Calculated properties

[r2SCAN, harmonic] ZnPd2Ca2 in Immm, element: Zn: RMS displacement of Zn along one axis at 298 K (r2SCAN) = 0.108 Å